crystal; space group; method; result
Rb2Hg2CdSe4; C2/m; r²SCAN+rVV10; "mean Bader charge on rubidium atoms 0.80 e; mean Bader charge on mercury atoms 0.36 e; mean Bader charge on cadmium atoms 0.86 e; mean Bader charge on selenium atoms -0.80 e"
Na2CdBr2Cl2; Cmmm; r²SCAN+rVV10; "Cd–Cl nearest-neighbor distance 2.67 Å; Cd–Br nearest-neighbor distance 2.77 Å; Na–Cl nearest-neighbor distance 2.78 Å"
TlHgNpBr6; P312; r²SCAN+rVV10; ΔH_f -1.14 eV per atom
BaIrZn3; Imma; DFT-r2SCAN; "absorption cross section per unit volume of a small sphere in water from 400 to 700 nm 17 μm²/μm³; absorption cross section per unit volume of a small sphere in water from 700 to 1350 nm 11 μm²/μm³"
AuPu(PO4)2; C2/m; DFT-r2SCAN; volume per atom 17.3 Å3/atom
La3Ru2Pd2Ge4; Immm; DFT-r2SCAN; interband ε_2 averaged over 800–2500 nm 32
Ag4Cl6F; C2; r²SCAN+rVV10; "occupation n_4d per Ag atom 9.6; silver 4d band centre (filled states only, Fermi level at zero) -3.14 eV; occupation n_3p per Cl atom 5.5; chlorine 3p band centre (filled states only, Fermi level at zero) -2.81 eV; occupation n_2p per F atom 5.7; fluorine 2p band centre (filled states only, Fermi level at zero) -4.01 eV"
Ba2Au6Ge; P-3m1; DFT-r2SCAN; ρλ along the worst axis 24.6 ×10⁻¹⁶ Ω m²